DFT results

Cl<sub>3</sub>FrTl in R-3; HSE06 (remark: doubtful); computed maximum bandgap in the neighbourhood of the Fermi energy 2.161 eV
BaPt2Ga2 in P4/nmm, (100) surface, 4.4 Å film; LDA; work function Φ 3.04 eV
(10-10) CuNiSb<sub>2</sub> surface in P-3m1, 14.0 Å thick film; LDA; work function Φ 4.66 eV
(10-11) Rh<sub>6</sub>Ta<sub>7</sub> surface in R-3m, 8.8 Å thick film; r2SCAN; work function Φ 4.30 eV